## NiCl2* → NiCl* + Cl* on the Al-terminated NiAl(100) surface
rev-vdW-DF2 results
remark: it probably has a faster way to split
length of the breaking Ni-Cl bond in the transition state: 2.92 Å
magnitude of the imaginary frequency at the transition state in the rigid-slab approximation: 82 cm^-1
q_Bader(ads) at the TS: -2.66 e
ZPE correction to the forward barrier: -0.01 eV

## step in which adsorbed Al(C2H5)3 and adsorbed NiCl2 react to give adsorbed Al(C2H5)3Cl and adsorbed NiCl on Al-terminated Ni2Al3(10-11)
rev-vdW-DF2 results
remark: a reactant or product has no intact minimum; further bonds break past the saddle
length of the breaking Ni-Cl bond in the transition state: 3.00 Å
forming Al-Cl bond distance at the TS: 3.99 Å
magnitude of the imaginary frequency at the transition state in the rigid-slab approximation: 59 cm^-1
q_Bader(ads) at the TS: -3.29 e